Simulation summary

Task: estimate the ωB97M-V/SMD//B3LYP-D4 with no outer waters result for [Ru(H2O)6]³⁺(aq) + CN⁻(aq) ⇌ [Ru(CN)(H2O)5]²⁺(aq) + H2O (ligand, in any protonation state: cyanide) (remark: this method missed its lab check; the method's mean absolute error on like measurements is 8.1 log units).
Answer: binding constant expressed as log10 K at 25 °C 26.4 and standard Gibbs energy of reaction (Δ_rG°) at 25 °C -150.4 kJ mol⁻¹

Q: What does PBE0-D3(BJ)/SMD//B3LYP-D4 with 12 explicit outer waters give for [Bi(H2O)8]³⁺(aq) + H3SiO4⁻(aq) ⇌ [Bi(H3SiO4)(H2O)7]²⁺(aq) + H2O (ligand, in any protonation state: silicate) (remark: the same calculation in ωB97M-V/SMD missed its lab check; the method's mean absolute error on like measurements is 2.2 log units)?
A: The binding constant expressed as log10 K at 25 °C is 5.5.

Q: What does PBE0-D3(BJ)/SMD//B3LYP-D4 with no outer waters give for [PtCl5(H2O)]⁻ + Cl⁻ = [PtCl6]²⁻ + H2O (aqueous) (remark: the same calculation in ωB97M-V/SMD missed its lab check; the method's mean absolute error on like measurements is 8.8 log units)?
A: The binding constant expressed as log10 K at 25 °C is 9.3.

Q: What does LC-ωPBE-D3(BJ)/SMD//B3LYP-D4 with no outer waters give for the formation of [SnF3]⁻ from [SnF2(H2O)] and F⁻ in water with release of H2O (remark: the same calculation in ωB97M-V/SMD missed its lab check; the method's mean absolute error on like measurements is 8.8 log units)?
A: The binding constant expressed as log10 K at 25 °C is 16.5.

Task: estimate the r2SCAN-D4/SMD//B3LYP-D4 with no outer waters result for the solution-phase equilibrium NO3⁻ + [Ga(NO3)(H2O)5]²⁺ ⇌ [Ga(NO3)2(H2O)4]⁺ + H2O (solvent: water) (ligand, in any protonation state: nitrate) (remark: the same calculation in ωB97M-V/SMD missed its lab check; the method's mean absolute error on like measurements is 8.8 log units).
Answer: binding constant expressed as log10 K at 25 °C 2.5

Task: estimate the r2SCAN-D4/SMD//B3LYP-D4 with no outer waters result for the aqueous equilibrium [Mn(H2O)6]³⁺ + F⁻ ⇌ [MnF(H2O)5]²⁺ + H2O (remark: the same calculation in ωB97M-V/SMD missed its lab check; the method's mean absolute error on like measurements is 8.8 log units).
Answer: binding constant expressed as log10 K at 25 °C 31.2

Q: What does r2SCAN-D4/SMD//B3LYP-D4 with no outer waters give for the aqueous-phase ligand substitution step [Mn(H2O)6]²⁺ + C3H4N2 ⇄ [Mn(C3H4N2)(H2O)5]²⁺ + H2O (ligand, in any protonation state: pyrazole) (remark: the same calculation in ωB97M-V/SMD missed its lab check; the method's mean absolute error on like measurements is 8.8 log units)?
A: The binding constant expressed as log10 K at 25 °C is 1.3.

Q: What does ωB97M-V/SMD//B3LYP-D4 with no outer waters give for the aqueous-phase ligand substitution step [Fe(NH3)(H2O)5]²⁺ + NH3 ⇄ [Fe(NH3)2(H2O)4]²⁺ + H2O (remark: this method missed its lab check; the method's mean absolute error on like measurements is 8.1 log units)?
A: The binding constant expressed as log10 K at 25 °C is 3.3 and the standard Gibbs energy of reaction (Δ_rG°) at 25 °C is -18.7 kJ mol⁻¹.

Task: estimate the ωB97M-V/SMD//B3LYP-D4 with 12 explicit outer waters result for the aqueous equilibrium [CeF3(H2O)3] + F⁻ + H2O ⇌ [CeF4(H2O)4]⁻ (remark: this method missed its lab check; the method's mean absolute error on like measurements is 1.8 log units).
Answer: binding constant expressed as log10 K at 25 °C 3.3 and standard Gibbs energy of reaction (Δ_rG°) at 25 °C -18.8 kJ mol⁻¹

Task: estimate the PBE0-D3(BJ)/SMD//B3LYP-D4 with 12 explicit outer waters result for the aqueous equilibrium [Mg(H2O)6]²⁺ + HPO4²⁻ ⇌ [Mg(HPO4)(H2O)5] + H2O (ligand, in any protonation state: phosphate) (remark: the same calculation in ωB97M-V/SMD missed its lab check; the method's mean absolute error on like measurements is 2.2 log units).
Answer: binding constant expressed as log10 K at 25 °C 4.4

Task: estimate the LC-ωPBE-D3(BJ)/SMD//B3LYP-D4 with no outer waters result for the solution equilibrium [In(H2O)6]^3+ + C4H13N3 <=> [In(C4H13N3)(H2O)3]^3+ + 3 H2O with water as the solvent (ligand, in any protonation state: diethylenetriamine) (remark: the same calculation in ωB97M-V/SMD missed its lab check; the method's mean absolute error on like measurements is 8.8 log units).
Answer: binding constant expressed as log10 K at 25 °C 29.4

Task: estimate the PBE0-D3(BJ)/SMD//B3LYP-D4 with no outer waters result for the complex formation equilibrium [Ga(H2O)6]³⁺ + C4H4O6²⁻ ⇄ [Ga(C4H4O6)(H2O)4]⁺ + 2 H2O in aqueous medium (ligand, in any protonation state: L-tartrate) (remark: the same calculation in ωB97M-V/SMD missed its lab check; the method's mean absolute error on like measurements is 8.8 log units).
Answer: binding constant expressed as log10 K at 25 °C 20.1

Task: estimate the ωB97M-V/C-PCM//B3LYP-D4 with no outer waters result for the aqueous-phase ligand substitution step [Pt(H2O)4]²⁺ + C6H5N3 ⇄ [Pt(C6H5N3)(H2O)3]²⁺ + H2O (ligand, in any protonation state: benzotriazole) (remark: the same calculation in ωB97M-V/SMD missed its lab check).
Answer: binding constant expressed as log10 K at 25 °C 13.9

Task: estimate the ωB97M-V/SMD//B3LYP-D4 with 12 explicit outer waters result for the aqueous equilibrium [Ru(H2O)6]³⁺ + C6H5O3⁻ ⇌ [Ru(C6H5O3)(H2O)4]²⁺ + 2 H2O (ligand, in any protonation state: maltolate) (remark: this method missed its lab check; the method's mean absolute error on like measurements is 1.8 log units).
Answer: binding constant expressed as log10 K at 25 °C 14.0 and standard Gibbs energy of reaction (Δ_rG°) at 25 °C -80.2 kJ mol⁻¹

Q: What does PBE0-D3(BJ)/SMD//B3LYP-D4 with 12 explicit outer waters give for the aqueous equilibrium [CeF2(H2O)6]⁺ + F⁻ ⇌ [CeF3(H2O)3] + 3 H2O (remark: the same calculation in ωB97M-V/SMD missed its lab check; the method's mean absolute error on like measurements is 2.2 log units)?
A: The binding constant expressed as log10 K at 25 °C is -0.5.

Task: estimate the LC-ωPBE-D3(BJ)/SMD//B3LYP-D4 with no outer waters result for the aqueous equilibrium [Y(H2O)8]³⁺ + C3H2O4²⁻ ⇌ [Y(C3H2O4)(H2O)5]⁺ + 3 H2O (ligand, in any protonation state: malonate) (remark: the same calculation in ωB97M-V/SMD missed its lab check; the method's mean absolute error on like measurements is 8.8 log units).
Answer: binding constant expressed as log10 K at 25 °C 15.9